According to PET-OMat-S+D3(BJ) (machine-learned potential), VRbBr6 [F-43m, #216] (+1.5% uniaxial deformation along [001]) has an energy relative to the unstrained cell of 0.167 meV/atom and a uniaxial stress, positive in tension of 0.116 GPa. According to optB86b-vdW, NiGeF4 [C2/c, #15] (under 3 GPa pressure) has a net magnetic moment of 0.33 μB per atom. According to r2SCAN meta-GGA, iridium diboride [Pmmn, #59] (under 15 GPa pressure) has a lattice constant a of 3.078 Å, a lattice constant b of 4.475 Å, a lattice constant c of 3.978 Å, a density of 12.96 g/cm³, a mean distance to the nearest neighbour of 1.899 Å and a shortest distance from Ir to its first shell of neighbours of 2.132 Å. According to GGA-PBEsol, AlCo5 [P-62m, #189] (under 2 GPa pressure) has a density of states within about 0.2 eV of the Fermi level of 1.272 states/eV per atom, a spin polarisation near the Fermi level of -63.18 %, a largest spin moment on one atom of 1.373 μB, a magnetocrystalline anisotropy (positive for an easy axis) of 0.001 meV/atom, a magnetocrystalline anisotropy per volume (positive for an easy axis) of 0.013 MJ/m³ and an orbital moment of the most magnetic element of 0.066 μB.